Calculated properties

| compound | system | functional | remark | result |
|---|---|---|---|---|
| a-InGaZnO (In:Ga:Zn = 1:4:1) | O atom (bonded to 3 Ga; 3.92 Å from the defect) at interstitial H (charge +1; as a hydroxyl; nearest metals Ga at 2.4 Å, Zn at 2.5 Å, Ga at 3.1 Å, Ga at 3.2 Å and Ga at 3.3 Å) | r2SCAN | not checked against measurements; a learned potential made the glass; includes a lasting rearrangement of the glass; without the cell's charged background, about 0.2 eV higher per unit of positive charge; with the core hole its sign may differ | initial-state O 1s binding-energy shift (relative to its element's mean in the defect-free film) 0.62 eV; initial-state O 1s binding-energy shift (relative to the same atom without the defect) 0.22 eV |
| amorphous In-Ga-Zn oxide (In:Ga:Zn = 10:1:1) | O atom (bonded to 4 In; 3.57 Å from the defect) at an O vacancy (charge 0; the missing O was bonded to 3 In and 1 Ga; nearest metals Ga at 1.5 Å, In at 2.2 Å, In at 2.2 Å, In at 2.8 Å and In at 3.6 Å) | r2SCAN | not checked against measurements; a learned potential made the glass; the structure isn't a minimum in HSE06; includes a lasting rearrangement of the glass; with the core hole its sign may differ | initial-state O 1s binding-energy shift (relative to its element's mean in the defect-free film) 0.06 eV; initial-state O 1s binding-energy shift (relative to the same atom without the defect) 0.11 eV |
| amorphous In2O3 | O vacancy holding two H (charge 0) | r2SCAN | not checked against measurements; a learned potential made the glass; with the core hole its sign may differ; some sites aren't minima in HSE06; some sites include a lasting rearrangement of the glass | initial-state O 1s binding-energy shift (averaged over the O within 4 Å of the defect, relative to the same atoms without it, mean over 7 sites) -0.02 eV; initial-state O 1s binding-energy shift (averaged over the O within 4 Å of the defect, relative to the same atoms without it, lowest of 7 sites) -0.11 eV; initial-state O 1s binding-energy shift (averaged over the O within 4 Å of the defect, relative to the same atoms without it, highest of 7 sites) 0.06 eV; scatter (1σ) of the initial-state O 1s binding-energy shift (among 7 sites, each averaged over the O within 4 Å of the defect, relative to the same atoms without it) 0.07 eV |
| amorphous In-Ga-Zn oxide (In:Ga:Zn = 2:1:1) | O atom (bonded to 1 In and 2 Zn; 3.15 Å from the defect) at an O vacancy holding one H (charge -1; as H on metal; the missing O was bonded to 1 Ga and 2 Zn; nearest metals Zn at 1.6 Å, Ga at 1.6 Å, Zn at 2.6 Å, Zn at 2.7 Å and Zn at 3.4 Å) | r2SCAN | not checked against measurements; a learned potential made the glass; it may ionize in a larger cell; metals trap two of the electrons, and in HSE06 such forms are almost never as stable as charge +1; without the cell's charged background, about 0.2 eV higher per unit of positive charge; with the core hole its sign may differ | initial-state O 1s binding-energy shift (relative to its element's mean in the defect-free film) -0.67 eV; initial-state O 1s binding-energy shift (relative to the same atom without the defect) 0.13 eV |
| a-InGaZnO (In:Ga:Zn = 5:1:6) | O atom (neighbours Zn at 2.00 Å (which has 4 O), Zn at 2.01 Å (4 O), In at 2.14 Å (6 O), In at 2.34 Å (6 O)), sample 6, generated by quenching, no defect introduced | r2SCAN | not checked against measurements; a learned potential made the glass | initial-state O 1s binding-energy shift (relative to its element's mean in the defect-free film) 0.04 eV |
| amorphous gallium zinc oxide with an atomic Ga:Zn ratio of 1:5 | O atom (bonded to 1 Ga and 2 Zn; 2.95 Å from the defect) at an O vacancy holding one H (charge +1; as H on metal; the missing O was bonded to 1 Ga and 3 Zn; nearest metals Ga at 1.8 Å, Zn at 2.1 Å, Zn at 2.6 Å, Zn at 2.8 Å and Ga at 3.2 Å) | r2SCAN | not checked against measurements; a learned potential made the glass; without the cell's charged background, about 0.2 eV higher per unit of positive charge; with the core hole its sign may differ | initial-state O 1s binding-energy shift (relative to its element's mean in the defect-free film) 0.05 eV; initial-state O 1s binding-energy shift (relative to the same atom without the defect) 0.33 eV |
| amorphous In-Zn oxide (In:Zn = 1:1) | O atom (bonded to 2 In and 2 Zn; to 1 In and 2 Zn without the defect; 2.65 Å from the defect) at interstitial H (charge -1; as H on metal; nearest metals Zn at 1.6 Å, In at 2.0 Å, In at 2.7 Å, Zn at 2.7 Å and Zn at 2.8 Å) | r2SCAN | not checked against measurements; a learned potential made the glass; usually not the lowest form at this charge; includes a lasting rearrangement of the glass; without the cell's charged background, about 0.2 eV higher per unit of positive charge; with the core hole its sign may differ | initial-state O 1s binding-energy shift (relative to its element's mean in the defect-free film) -0.37 eV; initial-state O 1s binding-energy shift (relative to the same atom without the defect) 0.03 eV |
| amorphous Ga-Zn oxide (Ga:Zn = 1:2) | O atom (bonded to 1 Ga and 2 Zn; 3.65 Å from the defect) at interstitial H (charge -1; as H on metal; nearest metals Zn at 1.7 Å, Ga at 1.8 Å, Ga at 2.7 Å, Zn at 2.8 Å and Zn at 3.0 Å) | r2SCAN | not checked against measurements; a learned potential made the glass; usually not the lowest form at this charge; includes a lasting rearrangement of the glass; without the cell's charged background, about 0.2 eV higher per unit of positive charge; with the core hole its sign may differ | initial-state O 1s binding-energy shift (relative to its element's mean in the defect-free film) -0.30 eV; initial-state O 1s binding-energy shift (relative to the same atom without the defect) 0.01 eV |
| amorphous In-Ga-Zn oxide (In:Ga:Zn = 1:1:4) | O atom (bonded to 1 In, 1 Ga and 2 Zn; to 1 In, 1 Ga and 1 Zn without the defect; 2.86 Å from the defect) at interstitial H (charge -1; as H on metal; nearest metals In at 1.8 Å, In at 2.1 Å, Zn at 2.2 Å, Zn at 2.4 Å and Zn at 3.2 Å) | r2SCAN | not checked against measurements; a learned potential made the glass; usually not the lowest form at this charge; without the cell's charged background, about 0.2 eV higher per unit of positive charge; with the core hole its sign may differ | initial-state O 1s binding-energy shift (relative to its element's mean in the defect-free film) -0.31 eV; initial-state O 1s binding-energy shift (relative to the same atom without the defect) -0.18 eV |
| amorphous indium zinc oxide with an atomic In:Zn ratio of 2:1 | O atom (bonded to 3 In and 1 Zn; 3.81 Å from the defect) at an O vacancy holding one H (charge -1; as H on metal; the missing O was bonded to 3 In; nearest metals In at 1.9 Å, In at 2.0 Å, In at 2.7 Å, Zn at 3.0 Å and Zn at 3.1 Å) | r2SCAN | not checked against measurements; a learned potential made the glass; it may ionize in a larger cell; metals trap two of the electrons, and in HSE06 such forms are almost never as stable as charge +1; without the cell's charged background, about 0.2 eV higher per unit of positive charge; with the core hole its sign may differ | initial-state O 1s binding-energy shift (relative to its element's mean in the defect-free film) -0.32 eV; initial-state O 1s binding-energy shift (relative to the same atom without the defect) -0.04 eV |
| amorphous gallium zinc oxide with an atomic Ga:Zn ratio of 1:1 | O atom (bonded to 2 Ga and 1 Zn; 2.32 Å from the defect) at an O vacancy holding one H (charge -1; as H on metal; the missing O was bonded to 1 Ga and 3 Zn; nearest metals Zn at 1.7 Å, Ga at 1.7 Å, Zn at 1.8 Å, Zn at 2.1 Å and Zn at 3.7 Å) | r2SCAN | not checked against measurements; a learned potential made the glass; it may ionize in a larger cell; metals trap two of the electrons; without the cell's charged background, about 0.2 eV higher per unit of positive charge; with the core hole its sign may differ | initial-state O 1s binding-energy shift (relative to its element's mean in the defect-free film) -0.36 eV; initial-state O 1s binding-energy shift (relative to the same atom without the defect) -0.34 eV |
| amorphous indium gallium oxide with an atomic In:Ga ratio of 1:5 | O atom (bonded to 1 In and 2 Ga; 2.52 Å from the defect) at interstitial H (charge -1; as H on metal; nearest metals In at 1.7 Å, Ga at 2.3 Å, Ga at 2.7 Å, Ga at 2.9 Å and Ga at 3.0 Å) | r2SCAN | not checked against measurements; a learned potential made the glass; usually not the lowest form at this charge; includes a lasting rearrangement of the glass; without the cell's charged background, about 0.2 eV higher per unit of positive charge; with the core hole its sign may differ | initial-state O 1s binding-energy shift (relative to its element's mean in the defect-free film) -0.56 eV; initial-state O 1s binding-energy shift (relative to the same atom without the defect) -0.28 eV |
| a-InGaZnO (In:Ga:Zn = 1:1:2) | O atom (bonded to 2 Ga and 1 Zn; 2.84 Å from the defect) at interstitial H (charge +1; as a hydroxyl; nearest metals Zn at 2.5 Å, Zn at 2.5 Å, In at 2.7 Å, In at 2.7 Å and In at 2.7 Å) | r2SCAN | not checked against measurements; a learned potential made the glass; includes a lasting rearrangement of the glass; without the cell's charged background, about 0.2 eV higher per unit of positive charge; with the core hole its sign may differ | initial-state O 1s binding-energy shift (relative to its element's mean in the defect-free film) -0.60 eV; initial-state O 1s binding-energy shift (relative to the same atom without the defect) -0.30 eV |
| amorphous In-Ga-Zn oxide (In:Ga:Zn = 2:1:3) | O atom (of a hydroxyl; neighbours Zn at 1.98 Å (which has 4 O), In at 2.17 Å (6 O), Zn at 2.19 Å (5 O); H at 1.013 Å; 1.01 Å from the defect) at interstitial H (charge +1; as a hydroxyl; nearest metals Zn at 2.4 Å, Zn at 2.5 Å, In at 2.5 Å, Ga at 2.7 Å and In at 2.7 Å) | r2SCAN | not checked against measurements; a learned potential made the glass; includes a lasting rearrangement of the glass; without the cell's charged background, about 0.2 eV higher per unit of positive charge; with the core hole its sign may differ | initial-state O 1s binding-energy shift (relative to its element's mean in the defect-free film) 0.14 eV; initial-state O 1s binding-energy shift (relative to the same atom without the defect) 0.36 eV |
| amorphous indium zinc oxide with an atomic In:Zn ratio of 1:5 | O atom (bonded to 1 In and 2 Zn; 3.22 Å from the defect) at an O vacancy (charge 0; the missing O was bonded to 1 In and 3 Zn; nearest metals Zn at 1.3 Å, Zn at 1.5 Å, Zn at 2.1 Å, In at 2.6 Å and In at 3.4 Å) | r2SCAN | not checked against measurements; a learned potential made the glass; includes a lasting rearrangement of the glass; with the core hole its sign may differ | initial-state O 1s binding-energy shift (relative to its element's mean in the defect-free film) -0.18 eV; initial-state O 1s binding-energy shift (relative to the same atom without the defect) -0.19 eV |
| amorphous gallium zinc oxide with an atomic Ga:Zn ratio of 5:1 | O atom (bonded to 3 Ga and 1 Zn; 2.40 Å from the defect) at an O vacancy (charge +2; the missing O was bonded to 2 Ga and 1 Zn; nearest metals Ga at 2.0 Å, Ga at 2.1 Å, Zn at 2.5 Å, Ga at 3.6 Å and Zn at 3.7 Å) | r2SCAN | not checked against measurements; a learned potential made the glass; without the cell's charged background, about 0.2 eV higher per unit of positive charge; with the core hole its sign may differ | initial-state O 1s binding-energy shift (relative to its element's mean in the defect-free film) 1.62 eV; initial-state O 1s binding-energy shift (relative to the same atom without the defect) 1.00 eV |
| a-InGaZnO (In:Ga:Zn = 3:2:1) | O atom (bonded to 1 In, 1 Ga and 2 Zn; 2.92 Å from the defect) at interstitial H (charge -1; as H on metal; nearest metals Zn at 1.7 Å, Zn at 1.8 Å, Ga at 3.1 Å, Zn at 3.1 Å and Ga at 3.2 Å) | r2SCAN | not checked against measurements; a learned potential made the glass; usually not the lowest form at this charge; without the cell's charged background, about 0.2 eV higher per unit of positive charge; with the core hole its sign may differ | initial-state O 1s binding-energy shift (relative to its element's mean in the defect-free film) 0.11 eV; initial-state O 1s binding-energy shift (relative to the same atom without the defect) -0.12 eV |
| a-InGaZnO (In:Ga:Zn = 1:3:6) | O atom (bonded to 2 Ga and 1 Zn; 3.66 Å from the defect) at an O vacancy (charge 0; the missing O was bonded to 1 Ga and 3 Zn; nearest metals Ga at 1.4 Å, Zn at 1.7 Å, Zn at 1.8 Å, Zn at 2.5 Å and Zn at 3.5 Å) | r2SCAN | not checked against measurements; a learned potential made the glass; with the core hole its sign may differ | initial-state O 1s binding-energy shift (relative to its element's mean in the defect-free film) 0.26 eV; initial-state O 1s binding-energy shift (relative to the same atom without the defect) -0.21 eV |
| a-InGaZnO (In:Ga:Zn = 2:3:1) | O atom (bonded to 1 Ga and 2 Zn; 2.76 Å from the defect) at an O vacancy holding one H (charge -1; as H on metal; the missing O was bonded to 2 In and 1 Ga; nearest metals In at 1.6 Å, Ga at 2.4 Å, In at 2.4 Å, Ga at 2.8 Å and Zn at 3.1 Å) | r2SCAN | not checked against measurements; a learned potential made the glass; metals trap two of the electrons, and in HSE06 such forms are almost never as stable as charge +1; without the cell's charged background, about 0.2 eV higher per unit of positive charge; with the core hole its sign may differ | initial-state O 1s binding-energy shift (relative to its element's mean in the defect-free film) -0.38 eV; initial-state O 1s binding-energy shift (relative to the same atom without the defect) -0.31 eV |
| a-InGaZnO (In:Ga:Zn = 3:1:2) | O atom (bonded to 2 In and 1 Zn; 2.80 Å from the defect) at an O vacancy holding one H (charge -1; as H on metal; the missing O was bonded to 1 In and 3 Zn; nearest metals Zn at 1.7 Å, Zn at 1.9 Å, In at 2.0 Å, Zn at 2.1 Å and Zn at 3.3 Å) | r2SCAN | not checked against measurements; a learned potential made the glass; it may ionize in a larger cell; metals trap two of the electrons, and in HSE06 such forms are almost never as stable as charge +1; without the cell's charged background, about 0.2 eV higher per unit of positive charge; with the core hole its sign may differ | initial-state O 1s binding-energy shift (relative to its element's mean in the defect-free film) 0.05 eV; initial-state O 1s binding-energy shift (relative to the same atom without the defect) -0.06 eV |
| amorphous indium gallium oxide with an atomic In:Ga ratio of 1:2 | O atom (bonded to 3 In and 1 Ga; 2.53 Å from the defect) at an O vacancy holding one H (charge +1; as H on metal; the missing O was bonded to 1 In and 2 Ga; nearest metals Ga at 1.7 Å, In at 2.2 Å, Ga at 2.4 Å, In at 3.2 Å and Ga at 3.6 Å) | r2SCAN | not checked against measurements; a learned potential made the glass; without the cell's charged background, about 0.2 eV higher per unit of positive charge; with the core hole its sign may differ | initial-state O 1s binding-energy shift (relative to its element's mean in the defect-free film) 0.13 eV; initial-state O 1s binding-energy shift (relative to the same atom without the defect) 0.10 eV |
| a-InGaZnO (In:Ga:Zn = 1:3:2) | O atom (bonded to 2 Ga and 1 Zn; 3.43 Å from the defect) at an O vacancy holding one H (charge -1; as H on metal; the missing O was bonded to 2 In, 1 Ga and 1 Zn; nearest metals Ga at 2.1 Å, In at 2.2 Å, Zn at 2.2 Å, In at 2.4 Å and Zn at 3.2 Å) | r2SCAN | not checked against measurements; a learned potential made the glass; it may ionize in a larger cell; metals trap two of the electrons, and in HSE06 such forms are almost never as stable as charge +1; without the cell's charged background, about 0.2 eV higher per unit of positive charge; with the core hole its sign may differ | initial-state O 1s binding-energy shift (relative to its element's mean in the defect-free film) -0.03 eV; initial-state O 1s binding-energy shift (relative to the same atom without the defect) -0.35 eV |
| amorphous In-Ga-Zn oxide (In:Ga:Zn = 1:2:1) | O atom (neighbours Ga at 1.82 Å (which has 3 O), Ga at 1.87 Å (4 O), In at 2.38 Å (5 O); 2.36 Å from the defect) at an O vacancy holding one H (charge +1; as H on metal; the missing O was bonded to 1 In and 2 Ga; nearest metals Ga at 1.9 Å, In at 2.1 Å, Ga at 2.4 Å, Zn at 2.8 Å and In at 3.6 Å) | r2SCAN | not checked against measurements; a learned potential made the glass; without the cell's charged background, about 0.2 eV higher per unit of positive charge; with the core hole its sign may differ | initial-state O 1s binding-energy shift (relative to its element's mean in the defect-free film) 0.85 eV; initial-state O 1s binding-energy shift (relative to the same atom without the defect) 0.77 eV |
| amorphous indium zinc oxide with an atomic In:Zn ratio of 5:1 | O atom (bonded to 4 In; 2.61 Å from the defect) at an O vacancy (charge +2; the missing O was bonded to 4 In; nearest metals In at 2.1 Å, In at 2.4 Å, In at 2.6 Å, In at 3.1 Å and In at 3.1 Å) | r2SCAN | not checked against measurements; a learned potential made the glass; without the cell's charged background, about 0.2 eV higher per unit of positive charge; with the core hole its sign may differ | initial-state O 1s binding-energy shift (relative to its element's mean in the defect-free film) 0.48 eV; initial-state O 1s binding-energy shift (relative to the same atom without the defect) 0.66 eV |